First-principles data

According to rev-vdW-DF2, Al-precovered Mo(321) (5.4 Al per nm²) with adsorbed MoF6 (slab cell with a surface area of 1.11 nm²) has a shortest bond from adsorbate Mo to surface Mo of 2.84 Å, a shortest bond from adsorbate Mo to surface Al of 3.10 Å, a shortest bond from adsorbate F to surface Mo of 2.13 Å, a shortest bond from adsorbate F to surface Al of 1.77 Å and a longest Mo-F bond length within the adsorbate of 2.21 Å.